First-principles data

Ag5VS4F2 (Amm2) by DFT (r2SCAN) -> E_above_hull 197 meV atom⁻¹, cohesive energy 3.42 eV/atom, theoretical density 5.49 g/cm^3
Ca3BiAs (calcium bismuth arsenide) (Pmmn) by r²SCAN+rVV10 -> E_above_hull 0.0 meV atom⁻¹, cohesive energy 3.67 eV/atom, theoretical density 4.43 g/cm^3, formation energy with SOC -1.213 eV/atom